Calculated properties

We ran DFT-PBEsol on tetragonal EuCa3Zn2 (P4mm, tetragonal) (remark: without LO-TO splitting) and found that its top zone-centre optical mode is 172 cm⁻¹.
We ran DFT-PBEsol on trigonal MgLaCuP2 (P3m1, trigonal) and found that its mh* (harmonic average over directions) is 0.381 m0, its Voigt–Reuss–Hill shear modulus is 45.26 GPa, its Hill Young's modulus EH is 114.8 GPa, its elastic stiffness c11 is 152.5 GPa and its elastic stiffness c12 is 46.52 GPa.
We ran DFT-PBEsol on SrLu2Se4 (Fd-3m) and found that its B0 is 52 GPa.
When monoclinic TiZrSnS6 (Cm, monoclinic) is calculated with HSE06+D3(BJ), the calculated Eg is 1.05 eV.